Computed values

cubic iridium(110) on a tetragonal tin dioxide (100) substrate / r2SCAN+rVV10 (remark: this method failed a lab check: work of separation) / work of separation: 2.36 J/m²
hexagonal zinc oxide (10-10) on a pyroxene-type BiGaO3(010) substrate, coincidence cell 3 / r2SCAN+rVV10 / work of separation: 0.658 J/m² / shortest distance across: 2.00 Å / interface dipole: 1.24 eV
graphene bilayer / r2SCAN+rVV10 (remark: this method failed a lab check: work of separation) / work of separation: 0.316 J/m²
orthorhombic magnesium orthosilicate (101) on an orthorhombic zinc orthostannate (011) [spinel (111)] substrate, coincidence cell 2 / r2SCAN+rVV10 / work of separation: 2.17 J/m² / shortest distance across: 1.88 Å / interface dipole: -2.13 eV
delafossite PtCoO2(01-12) on a trirutile magnesium antimonate (001) substrate, coincidence cell 2 / r2SCAN+rVV10 (remark: this method failed a lab check: work of separation) / work of separation: 1.83 J/m²
tetragonal dimolybdenum boride (211) on a cubic germanium(100) substrate, coincidence cell 2 / r2SCAN+rVV10 (remark: this method failed a lab check: work of separation) / work of separation: 2.64 J/m²
cubic indium arsenide (110) on a zinc-blende zinc telluride (110) substrate / r2SCAN+rVV10 / work of separation: 1.11 J/m² / shortest distance across: 2.42 Å / interface dipole: -0.0772 eV
cubic holmium monotelluride (100) on a rock-salt magnesium oxide (100) substrate / r2SCAN+rVV10 (remark: this method failed a lab check: work of separation) / work of separation: 0.344 J/m²
cubic lithium bromide (100) on a tetragonal copper aluminum diselenide (110) substrate, coincidence cell 2 / r2SCAN+rVV10 / work of separation: 0.312 J/m² / shortest distance across: 2.55 Å / interface dipole: -1.12 eV
orthorhombic barium magnesium fluoride (010) on an orthorhombic strontium pyroniobate (010) substrate / r2SCAN+rVV10 / work of separation: 1.06 J/m² / shortest distance across: 2.49 Å / interface dipole: -0.127 eV
cubic sodium chloride (110) on a hexagonal calcium monophosphide (10-10) substrate, coincidence cell 2 / r2SCAN+rVV10 / work of separation: 0.853 J/m² / shortest distance across: 2.75 Å / interface dipole: 0.289 eV
Im-3m K(110) on Pm-3m MgAu(110) / r2SCAN+rVV10 / work of separation: 0.862 J/m² / shortest distance across: 3.17 Å / contact potential: -1.77 eV
cubic yttrium dihydride (111) on a cubic zinc sulfide (111)A substrate, coincidence cell 2 / r2SCAN+rVV10 (remark: this method failed a lab check: work of separation) / work of separation: 1.16 J/m²
fcc platinum(100) on a zinc-blende aluminum antimonide (100) substrate / r2SCAN+rVV10 (remark: this method failed a lab check: work of separation) / work of separation: 4.03 J/m²
Fm-3m KBr(100) on Fm-3m CaO(100) / r2SCAN+rVV10 / work of separation: 0.260 J/m² / shortest distance across: 3.23 Å / interface dipole: 0.199 eV
orthorhombic lead zirconate (001) on a cubic lead sulfide (100) substrate / r2SCAN+rVV10 / work of separation: 1.28 J/m² / shortest distance across: 2.59 Å / interface dipole: -0.415 eV
F-43m ZnS(110) on R3m GeTe(11-20) / r2SCAN+rVV10 / work of separation: 0.263 J/m² / shortest distance across: 2.70 Å / interface dipole: 0.300 eV
P63mc CdS(11-20) on Fd-3m ZnAl2S4(100) / r2SCAN+rVV10 / work of separation: 0.978 J/m² / shortest distance across: 2.22 Å / interface dipole: -1.15 eV
cubic vanadium nitride (100) on a tetragonal Ba2Nb5O9(001) substrate / r2SCAN+rVV10 / work of separation: 2.27 J/m² / shortest distance across: 2.14 Å / contact potential: 0.626 eV
hexagonal boron nitride (0001) on a rhombohedral RbLaO2(10-14) substrate, coincidence cell 2 / r2SCAN+rVV10 / work of separation: 0.350 J/m² / shortest distance across: 3.25 Å / interface dipole: -0.0440 eV
fcc copper(111) on a hexagonal Hf5Si3(0001) substrate / r2SCAN+rVV10 / work of separation: 3.52 J/m² / shortest distance across: 2.29 Å / contact potential: 1.62 eV
tetragonal cadmium germanium arsenide (110) on an indium monoselenide (0001) (P63/mmc) substrate / r2SCAN+rVV10 / work of separation: 0.205 J/m² / shortest distance across: 3.36 Å / interface dipole: 0.0193 eV
Pmn21 WTe2(001) on P-3m1 SnS2(0001) / r2SCAN+rVV10 (remark: this method failed a lab check: work of separation) / work of separation: 0.286 J/m²
tetragonal zinc silicon arsenide (101) on a half-Heusler lithium zinc phosphide (110) substrate / r2SCAN+rVV10 / work of separation: 0.730 J/m² / shortest distance across: 2.32 Å / interface dipole: 0.643 eV